DFT results

PBEsol gives trigonal Ga3NPSb (11-20) (P3m1, #156) (3.7 Å thick film) a surface formation energy of 0.2 J/m2.
PET-OMAD-S (machine-learned potential) gives the (11-20) surface of Ru5RhPt2 (P3m1) (4.1 Å film) a surface formation energy of 3.0 J/m2.
HSE12 predicts that AlB2-type yttrium diboride (10-11) (P6/mmm, #191) (6.8 Å thick film) (remark: doubtful: it includes the strain energy of another functional's geometry) has a surface formation energy of 2.0 J/m2.
HSE12s predicts that the (11-20) surface of Ti2Ni3Si4 (P-3m1) (5.7 Å film) (remark: doubtful: it includes the strain energy of another functional's geometry) has a surface formation energy of 1.9 J/m2.
vdW-DF2 gives the (100) surface of Cs2TlVSe4 (I-42m) (4.2 Å film) (remark: doubtful: it includes the strain energy of another functional's geometry) a surface formation energy of 0.3 J/m2.
HISS+SOC gives trigonal HgAlSCl (11-20) (P3m1, #156) (3.6 Å thick film) (remark: doubtful: it includes the strain energy of another functional's geometry) a surface formation energy of 0.1 J/m2.
PBEsol predicts that the (11-20) surface of Cu2Al (P-3m1) (8.2 Å film) has a surface formation energy of 1.5 J/m2.
PBEsol predicts that the (110) surface of Mn2IrSi (F-43m) (4.1 Å film) has a surface formation energy of 2.4 J/m2.
PET-OMat-S (machine-learned potential) predicts that cubic TbHg (110) (Pm-3m, #221) (10.4 Å thick film) has a surface formation energy of 0.8 J/m2.
SevenNet-0 (machine-learned potential) predicts that monoclinic Pd3AuCu (001) (C2/c, #15) (4.5 Å thick film) has a surface formation energy of 1.2 J/m2.
r2SCAN+SOC gives tetragonal V5GaAl2 (100) (I4/mmm, #139) (5.5 Å thick film) (remark: doubtful: it includes the strain energy of another functional's geometry) a surface formation energy of 2.2 J/m2.
r2SCAN+D3(BJ) gives alpha-cristobalite germanium dioxide (001) (9.0 Å thick film) (remark: doubtful: it includes the strain energy of another functional's geometry) a surface formation energy of 1.8 J/m2.